DFT results

crystal & space group & method & E_f [eV atom⁻¹] \\
\hline
Ti2Ta2C3 & R-3m & DFT (r2SCAN) & -0.89 \\